First-principles data

Crystal & Case & Theory & Nearest-neighbor Mo-Ni distance (shortest) [Å] & Nearest-neighbor Mo-Al distance (shortest) [Å] & Bader charge of the Mo solute [e] & Normal expansion relative to the clean grain boundary [Å] \\
\hline
molybdenum on the Al sublattice at the Σ3 (111)[1-10] symmetric tilt grain boundary in NiAl with the CsCl structure & solute coverage of 3.52 nm⁻² & DFT-r2SCAN & 2.58 & 2.92 & 0.57 & 0.06 \\